Simulation summary

initially bare Si(100), with buckled dimers (p(2×2)), then modified (added F: 6.8 per nm²), recoil ejection of SiF from the surface, kick along the outward normal to the group SiF as a whole, which has 3 Si-Si bonds to the surface and whose Si lies 1.51 Å below the highest atom, 1.18 nm² cell at 0 K, one trajectory after a recoil of 8.498 eV by r²SCAN molecular dynamics => gain in potential energy (at 9 fs) 0.98 eV, gain in potential energy (at 18.84 fs) 2.92 eV, gain in potential energy (at 30.67 fs) 4.58 eV, gain in potential energy (at 45.37 fs) 5.27 eV, gain in potential energy (at 61.06 fs) 5.58 eV, gain in potential energy (at 80.8 fs) 6.02 eV
Ir_2 cluster on the clean GaN(10-10) surface, unreacted with the surface by HSE06+D3(BJ)//r²SCAN+rVV10 (remark: the same calculation in r2SCAN+rVV10 missed its lab check) => energy of the heaped or upright form less the flat-lying form 2.02 eV
HCHO/Ir(111), clean surface, coverage 0.98 per nm², intact by r²SCAN+rVV10 (remark: this method missed its lab check; at best metastable, as a reacted form is lower in r2SCAN+rVV10) => adsorption energy (negative if bound) -1.17 eV
dissociation of YCl2I into YCl2 and I in the gas phase by B2GP-PLYP-D3(BJ)//ωB97X-D3(BJ) (remark: not checked against measurements) => bond dissociation energy at 0 K 3.87 eV